Calculations on dissociation of adsorbed SiBr₃Cl into SiBr₂Cl* and Br* on Si-terminated C54 TiSi₂(111) with rev-vdW-DF2 yield a r(Si···Br) of the scissile bond in the transition structure of 2.44 Å, a TS imaginary mode frequency with a frozen slab (absolute value) of 67 cm⁻¹, a q_ads(TS), net Bader charge of -0.33 e and a ΔZPE‡ (forward) of -0.02 eV.